Calculated properties

* LaMg$_2$ (P6$_3$/mmc), point defect $\mathrm{Pb_{Mg}}$ (site 1 of 2), site fraction 1/24: HSE06 density of states within about 0.4 eV of the Fermi level 0.815 states/eV per atom